DFT results

r2SCAN+rVV10 on r2SCAN geometries run on extra copper atom in phosphosilicate glass with a 1:8 P-to-Si ratio, Fermi level at mid-gap (remark: not checked against measurements; the glass is a bond-switching model) finished: most stable charge state = 1 e
r2SCAN ΔSCF on r2SCAN+rVV10 geometries run on Si(100)-(2×1), with one NH2 and one H on each dimer, and every NH2 on the same side of the row, O atom (in Cl2MoO; bonded to Mo) of reacted MoO2Cl2 (split into Cl2MoO (on N) and O (on Si)), coverage 0.85 per nm² (remark: its lab check passed, but had no case like this; other products may be lower) finished: BE(O 1s) relative to E_vac of the surface prior to adsorption (single-line experimental calibration) = 534.85 eV